[r²SCAN] SnGe2Si [I-42d], (101) surface, ending in Ge over Sn, from the bulk band edges: ionization energy = 4.43 eV
[r²SCAN+rVV10] CsUZrTe₅ [Pmma], (011)-oriented surface, terminated by Te over U: outer atoms move out from slab middle (Te) = -0.01 Å